DFT results

1. Mg3Zn2O5 (R-3m), Li_{i}^{0}, 40-atom cell, from the pure elements: r2SCAN+D3(BJ)-ATM (remark: doubtful: it includes the strain energy of another functional's geometry) E_f 2.99 eV